Q: What does r²SCAN+rVV10 give for the (001) surface of Al₂Si₄O₁₀(O₂) [P-1, #2] (top layer 2 O, then O, from the bulk band edges)?
A: The ionisation energy is 7.5 eV.

Task: estimate the r²SCAN+rVV10 result for the CsTbSiS₄ (001) surface [P2₁2₁2₁, #19] (top layer Cs, then S, from the bulk band edges) (remark: 4f levels left out).
Answer: ionisation energy 4.0 eV